Computed values

PBEsol ΔSCF on r²SCAN+rVV10 geometries run on SiO2(101) (α-cristobalite, 4.9 F nm⁻²), C atom (bonded to H, N and C; one of 2 alike) of intact adsorbed pyridine, coverage 0.61 × 10¹⁴ cm⁻² (remark: not checked against measurements) finished: core-level C 1s binding-energy shift (relative to C bonded to H, N and C in gaseous pyridine) = 1.01 eV
PBEsol ΔSCF on r²SCAN+rVV10 geometries run on clean a-InGaZnO4 slab, C atom (bonded to O and 2 C) of intact adsorbed hexafluoroacetylacetone (enol), coverage 0.86 × 10¹⁴ cm⁻² (remark: not checked against measurements; one small patch, and a learned potential made the glass; at best metastable, as a reacted form is lower; a bond of the surface opens) finished: C 1s core-level shift vs. gas-phase hexafluoroacetylacetone (reference C bonded to O and 2 C, 1.23, 1.43 and 1.54 Å from its non-H neighbours) = -1.68 eV
RPBE ΔSCF on r²SCAN+rVV10 geometries run on clean Co(0001), C atom (bonded to 3 H and C; one of 2 alike) of intact adsorbed acetylacetone (enol), coverage 1.19 × 10¹⁴ cm⁻² (remark: not checked against measurements) finished: core-level C 1s binding-energy shift (relative to C bonded to 3 H and C in gaseous Hacac, 1.49 Å from its heavy neighbour, after adding the adsorbate-free surface's work function) = -1.76 eV
PBEsol ΔSCF on r²SCAN+rVV10 geometries run on HfO2(-111) (monoclinic, hydroxylated, 2.3 terminal OH nm⁻² + 2.3 bridging OH nm⁻²), C atom (bonded to H, 2 C and Mg; one of 5 alike) of intact adsorbed MgCp2, coverage 0.76 × 10¹⁴ cm⁻² (remark: not checked against measurements; partly dissociated, with a bond stretched by over 18%) finished: ΔEB(C 1s) relative to C bound to H, 2 C and Mg in the free Mg(C5H5)2 molecule = -1.49 eV
PBEsol ΔSCF on r²SCAN+rVV10 geometries run on clean Cu(111), C atom (in C4H13AlN; bonded to 3 H and C) of reacted AlH3(NEtMe2) (split into C4H13AlN (on Cu) and H (on Cu)), coverage 1.14 × 10¹⁴ cm⁻² (remark: not checked against measurements; other products may be lower; the hole is probably overscreened in this small cell) finished: core-level C 1s binding-energy shift (relative to C bonded to 3 H and C in gaseous AlH3(NEtMe2), after adding the adsorbate-free surface's work function) = -0.73 eV
r²SCAN ΔSCF on r²SCAN+rVV10 geometries run on bare MgO(100), C atom (in C2H3O2; bonded to 2 O and C) of reacted acetic acid (split into C2H3O2 (on Mg) and H (on O)), coverage 0.71 per nm² (remark: not checked against measurements; other products may be lower; less sure, as electrons probably drifted into a level that the hole pulls down) finished: C 1s binding energy minus that of C bonded to 2 O and C in gaseous AcOH = -2.41 eV, relaxation contribution to the C 1s chemical shift, referenced to carbon bonded to 2 O and one C in the free AcOH molecule = -1.54 eV
r²SCAN ΔSCF on r²SCAN+rVV10 geometries run on bare RuAl(110), C atom (in CH3; bonded to 3 H, and to Al and 2 Ru of the surface) of reacted Pt(MeCp)Me3 (split into C8H12Pt (on Al and Ru), CH3 (on Al and Ru) and H (on Ru)), coverage 1.00 per nm² (remark: not checked against measurements; other products may be lower) finished: C 1s BE shift (adsorbate-free surface WF added, ref. C bonded to 3 H and Pt in MeCpPtMe3 gas) = -0.42 eV, initial-state part of the C 1s shift (relative to C bonded to 3 H and Pt in gaseous Pt(MeCp)Me3, after adding the adsorbate-free surface's work function) = 2.16 eV, final-state (screening) part of the C 1s shift (relative to C bonded to 3 H and Pt in gaseous Pt(MeCp)Me3, after adding the adsorbate-free surface's work function) = -2.58 eV
PBEsol ΔSCF on r²SCAN+rVV10 geometries run on Ir(111), with a quarter layer of O in fcc hollows (2×2), C atom (bonded to 3 H and C; 3.7 Å above the adsorbate-free surface's top heavy atom) of intact adsorbed Ru(EtCp)2, coverage 0.98 per nm² (remark: not checked against measurements; partly dissociated, with a bond stretched by over 18%; the hole is probably overscreened in this small cell) finished: core-level C 1s binding-energy shift (relative to C bonded to 3 H and C in gaseous Ru(EtCp)2, after adding the adsorbate-free surface's work function) = 0.79 eV
PBEsol ΔSCF on r²SCAN+rVV10 geometries run on clean C54 TiSi2(001) surface, C atom (bonded to 3 H and Si; one of 3 alike) of intact adsorbed SiMe3(NMe2), coverage 0.64 × 10¹⁴ cm⁻² (remark: not checked against measurements; the thin slab distorts; the surface is metastable, as it has a lower form; a bond of the surface opens; the hole is probably overscreened in this small cell; a charge-transfer final state, so the main line may lie higher) finished: shift in carbon 1s binding energy, after adding the work function of the surface without adsorbate, from that of C bonded to 3 H and one Si in N,N-dimethyltrimethylsilylamine vapour = -0.36 eV
PBEsol ΔSCF on r²SCAN+rVV10 geometries run on clean Ru(0001), C atom (in C2H6Ga; bonded to 3 H and Ga; one of 2 alike) of the adsorbed product of the step GaMe3 → GaMe2* + Me*, coverage 0.99 × 10¹⁴ cm⁻² (remark: not checked against measurements; the product may have lower forms) finished: ΔBE(C 1s) vs. C bonded to 3 H and Ga in GaMe3(g) (adsorbate-free surface work function added) = -1.39 eV
PBEsol ΔSCF on r²SCAN geometries run on 4H-carborundum, pair made of a Si antisite on the C site and O at an interstitial site, 4H polytype, charge +2, on the C site with 4 Si at 1.88 to 1.90 Å, atom: C with 5 Si at 1.94 to 2.21 Å, 2.0 Å from the defect (remark: such values missed their lab check) finished: carbon 1s core-electron binding energy minus its value at the same site in the defect-free lattice = 2.04 eV, C 1s core-level binding energy shift relative to the average over C sites in the perfect crystal = 2.02 eV
r²SCAN ΔSCF on r²SCAN+rVV10 geometries run on Mo(110) slab with a p(2×1) array of O adatoms in threefold-coordinated hollows (½ monolayer), C atom (bonded to H and 2 N; C-N 1.34 Å) of intact adsorbed 1,2,4-triazole, coverage 0.89 × 10¹⁴ cm⁻² (remark: not checked against measurements) finished: core-level C 1s binding-energy shift (relative to C bonded to H and 2 N in gaseous triazole, 1.32 and 1.36 Å from its heavy neighbours, after adding the adsorbate-free surface's work function) = -1.21 eV, initial-state part of the C 1s shift (relative to C bonded to H and 2 N in gaseous triazole, 1.32 and 1.36 Å from its heavy neighbours, after adding the adsorbate-free surface's work function) = 1.77 eV, final-state (screening) part of the C 1s shift (relative to C bonded to H and 2 N in gaseous triazole, 1.32 and 1.36 Å from its heavy neighbours, after adding the adsorbate-free surface's work function) = -2.98 eV
r²SCAN ΔSCF on r²SCAN+rVV10 geometries run on TiN(111) covered by 2/3 ML O + 1/3 ML OH, both on the N sites that continue the bulk lattice, C atom (in C4H12N, which has no bond to the surface; bonded to 2 H and 2 C; one of 2 alike) of reacted BuNH2 (turned into C4H12N (with H from the slab, with no bond to the surface)), coverage 1.08 × 10¹⁴ cm⁻² (remark: not checked against measurements; an idealized termination; other products may be lower; the hole is probably overscreened in this small cell; a charge-transfer final state, so the main line may lie higher) finished: core-level C 1s binding-energy shift (relative to C bonded to 2 H and 2 C in gaseous BuNH2, 1.52 and 1.52 Å from its heavy neighbours, after adding the adsorbate-free surface's work function) = -0.46 eV, final-state (screening) part of the C 1s shift (relative to C bonded to 2 H and 2 C in gaseous BuNH2, 1.52 and 1.52 Å from its heavy neighbours, after adding the adsorbate-free surface's work function) = -1.39 eV
PBEsol ΔSCF on r²SCAN+rVV10 geometries run on bare Pt(111), C atom (in CO; bonded to O, and to 3 Pt of the surface) of the adsorbed product of the step Ru(dmbd)(CO)3 → Ru(dmbd)(CO)2* + CO* (dmbd = 2,3-dimethylbutadiene), coverage 0.94 per nm² (remark: not checked against measurements; the program warned about the relaxation's electronic state; the product may have lower forms) finished: C 1s core-level shift (CLS), vacuum-referenced by adding the adsorbate-free surface's work function, from the C with bonded neighbors O and Ru in gaseous Ru(dmbd)(CO)3 = -1.26 eV
HSE06 ΔSCF on r²SCAN+rVV10 geometries run on H-terminated Si(100)-(2×1) (one H per dimer atom), C atom (in C6H18N3Sn; bonded to 3 H and N; one of 6 alike) of the adsorbed product of the step Si-H* + Sn(NMe2)4 → Si-Sn(NMe2)3* + HNMe2, coverage 0.85 × 10¹⁴ cm⁻² (remark: not checked against measurements; the product may have lower forms) finished: C 1s core-level shift relative to C bonded to 3 H and N in gas-phase Sn(NMe2)4 = -1.15 eV
PBEsol ΔSCF on r²SCAN+rVV10 geometries run on zinc-blende ZnS(110), with one H2S for each top Zn, a third of them split into SH and H, C atom (in C6H18HfN3; bonded to 3 H and N; one of 6 alike) of the adsorbed product of the step S-H* + Hf(NMe2)4 → S-Hf(NMe2)3* + HNMe2, coverage 0.82 per nm² (remark: not checked against measurements; the surface is metastable, as it has a lower form; the product may have lower forms) finished: C 1s XPS chemical shift vs. C bonded to 3 H and one N in gaseous tetrakis(dimethylamido)hafnium = -0.75 eV
r²SCAN ΔSCF run on alpha-aluminium oxide (space group R-3c, rhombohedral), pair made of a C dopant on an Al site and a Ge dopant on an Al site, charge +2, atom: C with 3 O at 1.30 Å, part of the defect (remark: such values missed their lab check; less sure, as charge may have moved towards the hole) finished: C 1s XPS chemical shift vs. C on the Al site (q = +1) = 0.33 eV, final-state relaxation contribution to the C 1s BE shift (reference: C on the Al sublattice at charge +1) = 0.05 eV
PBEsol ΔSCF on HSE06 geometries run on N-incorporated SiO2 on the polar surfaces of 4H-SiC, C atom (bonded to 1 C at 1.67 Å and 3 Si at 1.89 to 1.92 Å; 0.0 Å from the defect's centre; at the interface at the Si face (0001) of 4H-SiC) at a C dangling bond (backed by three Si, a C adatom over a second-layer C) (charge +1; at the interface at the Si face (0001) of 4H-SiC) in a stack (remark: atoms' shifts narrowly missed their lab check; one small model of the interface) finished: C 1s binding energy shift with respect to the average in the interior of defect-free 4H-SiC = 1.99 eV, C 1s ΔBE (initial-state part, ref. mean BE inside 4H-SiC without the defect) = 2.29 eV, total minus initial-state C 1s core-level shift, both referenced to the mean line inside defect-free 4H-SiC = -0.30 eV
PBEsol ΔSCF on r²SCAN+rVV10 geometries run on (0001) surface of β-Si3N4 with NH2 and NH coverages of 6.0 and 6.0 nm⁻², C atom (in C9H24HfN3; bonded to 3 H and C; one of 3 alike) of the adsorbed product of the step N-H* + Hf(NEtMe)4 → N-Hf(NEtMe)3* + HNEtMe, coverage 0.67 × 10¹⁴ cm⁻² (remark: not checked against measurements; the product may have lower forms) finished: C 1s BE shift referenced to C attached to 3 H and one C in TEMAHf vapor = -1.37 eV
PBEsol ΔSCF on r²SCAN+rVV10 geometries run on clean CoSi2(111) with the surface stacking sequence Si/Co/Si, C atom (in C4H10Ga; bonded to 2 H, C and Ga; one of 2 alike) of reacted GaEt3 (split into C4H10Ga (on Co and Si) and C2H5 (on Si)), coverage 0.91 × 10¹⁴ cm⁻² (remark: not checked against measurements; other products may be lower) finished: core-level C 1s binding-energy shift (relative to C bonded to 2 H, C and Ga in gaseous GaEt3, after adding the adsorbate-free surface's work function) = -1.31 eV
r²SCAN ΔSCF on r²SCAN+rVV10 geometries run on hydroxylated monoclinic ZrO2(-111) surface (4.5 bridging OH/nm²), C atom (in C9H17N2O3Zr; bonded to 3 H and N; one of 4 alike) of the adsorbed product of the step O-Zr(C5H5)(NMe2)2* + O3 → O-Zr(NMe2)2(C5H5O3)* (earlier: ZrCp(NMe2)3 binds at O-H and loses NMe2 as HNMe2), coverage 0.75 × 10¹⁴ cm⁻² (remark: not checked against measurements; the product may have lower forms) finished: C 1s core-level shift relative to C bonded to 3 H and N in gas-phase ZrCp(NMe2)3 = -0.92 eV, initial-state part of the C 1s shift (relative to C bonded to 3 H and N in gaseous ZrCp(NMe2)3) = 0.22 eV, final-state (screening) part of the C 1s shift (relative to C bonded to 3 H and N in gaseous ZrCp(NMe2)3) = -1.14 eV
PBEsol ΔSCF on r²SCAN+rVV10 geometries run on bare (10-10) face of AlN, C atom (in C2H6N; bonded to 3 H and N; one of 2 alike) of reacted SiH(NMe2)3 (split into C4H13N2Si (on Al and N) and C2H6N (on Al)), coverage 1.08 × 10¹⁴ cm⁻² (remark: not checked against measurements; other products may be lower) finished: ΔBE(C 1s) vs. C bonded to 3 H and N in SiH(NMe2)3(g) = -1.00 eV
r²SCAN ΔSCF run on C (space group Fd-3m), Mg on C's site next to interstitial H, charge -1, atom: C with 3 C at 1.46 to 1.53 Å and 1 Mg at 1.78 Å, 1.8 Å from the defect (remark: such values missed their lab check) finished: C 1s core-level shift (CLS) referenced to the ideal bulk crystal = -3.87 eV, initial-state C 1s binding-energy shift with respect to the pristine crystal = -3.96 eV, ΔEB(C 1s) due to final-state effects (vs. the pristine host) = 0.09 eV
PBEsol ΔSCF on r²SCAN+rVV10 geometries run on clean NiSi(010) (Pnma setting, b the shortest axis), C atom (in C2H3O; bonded to 3 H and C) of reacted acetic acid (split into C2H3O (on Ni and Si) and OH (on Si)), coverage 0.89 × 10¹⁴ cm⁻² (remark: not checked against measurements; the thin slab distorts; the surface is metastable, as it has a lower form; other products may be lower) finished: ΔBE(C 1s) vs. C bonded to 3 H and C in AcOH(g) after adding Φ of the adsorbate-free surface = -2.55 eV
r²SCAN ΔSCF on r²SCAN+rVV10 geometries run on bare (10-10) face of GaN, C atom (in C5H7O2; bonded to H and 2 C) of reacted acetylacetone (enol) (split into C5H7O2 (on Ga) and H (on N)), coverage 1.01 × 10¹⁴ cm⁻² (remark: not checked against measurements; other products may be lower) finished: BE(C 1s) − BE(C 1s of C bonded to H and 2 C in Hacac gas) = -0.92 eV, initial-state part of the C 1s shift (relative to C bonded to H and 2 C in gaseous Hacac) = 0.50 eV, final-state (screening) part of the C 1s shift (relative to C bonded to H and 2 C in gaseous Hacac) = -1.42 eV
PBEsol ΔSCF on r²SCAN+rVV10 geometries run on hydroxylated (0001) surface of hexagonal La2O3 with 10.0 OH groups per nm², C atom (in C2H5S; bonded to 2 H, C and S) of the adsorbed product of the step OH* + EtSH → SEt* + H2O, coverage 0.83 × 10¹⁴ cm⁻² (remark: not checked against measurements; one of several forms of this termination; the surface is metastable, as it has a lower form; the product may have lower forms; a little less sure, as it converged slowly) finished: core-level C 1s binding-energy shift (relative to C bonded to 2 H, C and S in gaseous EtSH) = -2.29 eV
RPBE ΔSCF on r²SCAN+rVV10 geometries run on clean W(110), C atom (in C6H5S; bonded to H and 2 C, and to 2 W of the surface) of reacted PhSH (split into C6H5S (on W) and H (on W)), coverage 0.88 × 10¹⁴ cm⁻² (remark: not checked against measurements; other products may be lower) finished: core-level C 1s binding-energy shift (relative to C bonded to H and 2 C in gaseous PhSH, 1.39 and 1.39 Å from its heavy neighbours, after adding the adsorbate-free surface's work function) = -0.66 eV